With PBE, we obtain for a neutral Sc vacancy defect (site 2 of 2) in Sc4AlInN6 in C2/m, no. 12 (24-atom supercell) an average displacement of first-nearest-neighbor atoms away from the defect site of 0.151 angstrom and a maximum atomic displacement in the host lattice of 0.182 angstrom.